First-principles data

A sheet of NbSSe in R3m (1 layer) was studied in PBE+D3(BJ), where its theoretical energy gap equals 0.00 eV.

Within HSE06, Bi₂S₂BrCl in #31 is found to have a theoretical energy gap of 2.60 eV.